Simulation summary

a-In30.2Zn7Ga4.1O58.6
functional: r2SCAN with HSE06's shift
remark: a learned potential made the glass
RI at 633 nm: 2.126

amorphous Ga89Sn11 oxide
functional: r2SCAN with HSE06's shift
remark: a learned potential made the glass
RI at 633 nm: 1.919

a-Sn20.3Al5.8Zn5.8Hf4.3O63.8
functional: r2SCAN with HSE06's shift
remark: a learned potential made the glass
RI at 633 nm: 1.995

a-In12.4Sn12.4Si10.6O64.6
functional: r2SCAN with HSE06's shift
remark: a learned potential made the glass
RI at 633 nm: 1.903

a-Si:H (63 at.% Si and 37 at.% H, mass density 2.173 g cm⁻³)
functional: r2SCAN with HSE06's shift
remark: a learned potential made the glass; this method failed a lab check: refractive index
RI at 633 nm: 3.587

a-In25.3Hf10.7Zn2.3O61.7
functional: r2SCAN with HSE06's shift
remark: a learned potential made the glass
RI at 633 nm: 2.090

a-SiC0.923 (mass density 2.292 g cm⁻³)
functional: r2SCAN with HSE06's shift
remark: a learned potential made the glass; this method failed a lab check: refractive index
RI at 633 nm: 2.907

amorphous Si71La29 oxide
functional: r2SCAN with HSE06's shift
remark: a learned potential made the glass
RI at 633 nm: 1.666

a-Sn16.2Al12.5In8.1O63.2
functional: r2SCAN with HSE06's shift
remark: a learned potential made the glass
RI at 633 nm: 1.947

a-In14.9Zn13.7Sn11.7O59.6
functional: r2SCAN with HSE06's shift
remark: a learned potential made the glass
RI at 633 nm: 2.103

a-In24.1Sn11.5Zn2.7O61.8
functional: r2SCAN with HSE06's shift
remark: a learned potential made the glass
RI at 633 nm: 2.115

a-SiC:H (42 at.% Si, 41 at.% C and 17 at.% H, mass density 1.916 g cm⁻³)
functional: r2SCAN with HSE06's shift
remark: a learned potential made the glass; this method failed a lab check: refractive index
RI at 633 nm: 2.325

a-SiB0.354C0.5N0.229 (mass density 2.307 g cm⁻³)
functional: r2SCAN with HSE06's shift
remark: a learned potential made the glass; this method failed a lab check: refractive index
RI at 633 nm: 3.131

a-Sn17.4In13.1Si5O64.5
functional: r2SCAN with HSE06's shift
remark: a learned potential made the glass
RI at 633 nm: 2.002

a-SiC0.278N0.574 (mass density 2.552 g cm⁻³)
functional: r2SCAN with HSE06's shift
remark: a learned potential made the glass; this method failed a lab check: refractive index
RI at 633 nm: 2.754

a-Zn34.2In12.6O53.2
functional: r2SCAN with HSE06's shift
remark: a learned potential made the glass
RI at 633 nm: 2.146

a-Si19.5B12.6La4O63.9
functional: r2SCAN with HSE06's shift
remark: a learned potential made the glass
RI at 633 nm: 1.534

a-Sn22.4In13.1O64.5
functional: r2SCAN with HSE06's shift
remark: a learned potential made the glass
RI at 633 nm: 2.104

a-Sn24.3Al8.2Zn3.2O64.2
functional: r2SCAN with HSE06's shift
remark: a learned potential made the glass
RI at 633 nm: 2.005

a-In27Al9Zn4.9O59
functional: r2SCAN with HSE06's shift
remark: a learned potential made the glass
RI at 633 nm: 2.023

a-Zn28.2Sn14.5O57.3
functional: r2SCAN with HSE06's shift
remark: a learned potential made the glass
RI at 633 nm: 2.096

a-In18.5Sn9.6Si5.5Al3.3O63
functional: r2SCAN with HSE06's shift
remark: a learned potential made the glass
RI at 633 nm: 1.969

amorphous In77Ga23 oxide
functional: r2SCAN with HSE06's shift
remark: a learned potential made the glass
RI at 633 nm: 2.109

amorphous silicon-carbon-oxygen (79 at.% Si, 16 at.% C and 5 at.% O, mass density 2.169 g cm⁻³)
functional: r2SCAN with HSE06's shift
remark: a learned potential made the glass; this method failed a lab check: refractive index
RI at 633 nm: 3.703